{"compound": "K3Mg2ZnAs3O12", "space_group": "#5", "method": "PBEsol+D3(BJ)", "remark": "doubtful: it includes the strain energy of another functional's geometry", "mixing energy relative to KMgAsO4 and KZnAsO4 in the I-4 structure [meV atom⁻¹]": -0.657}